r²SCAN+SOC predicts that electrons in Sr2SiSe2S2 (P21/m) has a maximum power factor divided by relaxation time at 300 K with a Seebeck coefficient magnitude of at least 100 μV/K of 5.7 ×10¹⁰ W/(m K² s) and a maximum power factor divided by relaxation time at 600 K with a Seebeck coefficient magnitude of at least 100 μV/K of 20 ×10¹⁰ W/(m K² s).
r²SCAN and r²SCAN+rVV10 predicts that Sr2Ca2SbAsO (I4mm) has an optical permittivity ε_opt of 7.08, an ionic contribution to the dielectric constant of 10.2, an index of refraction (n) of 2.66, a birefringence Δn of 0.106, a sub-bandgap reflectance of 0.206 and a high-frequency polarizability α∞ of 29.0 Å³ per formula unit.